GeH4 adsorbed on Ru(0001), with a quarter layer of O in hcp hollows (2×2), coverage 0.99 per nm², reacted: split into GeH3 (on Ru) and H (on Ru), 1 Ge-H bond opened; vdW-DF2; shortest bond from adsorbate Ge to surface Ru: 2.57 Å
GeH₄ adsorbed on a bare RuAl(110) slab, coverage 1.00 per nm², reacted: split into GeH2 (on Ru) and 2 × H (on Ru), 2 Ge-H bonds opened; rev-vdW-DF2; shortest bond from adsorbate Ge to surface Ru: 2.50 Å